Calculated properties

| Formula | Case | Theory | Remark | Bader topological charge of Xe [e] | Largest atomic displacement u_max (glass atoms only) [Å] | Glass strain energy [eV] |
|---|---|---|---|---|---|---|
| hydrogenated amorphous silicon (a-Si:H) containing 10% hydrogen (H₁₂Si₁₀₈ supercell) | one Xe atom, at one cell's bottleneck, in a ring of 11 Si atoms, centred 2.19 Å from the nearest atom of the undisturbed glass, closest contact Xe to Si 2.90 Å, at the transition state | r²SCAN+rVV10 | a learned potential made the glass; bonds of the glass change; a lower path may be missing | -0.05 | 1.23 | 3.24 |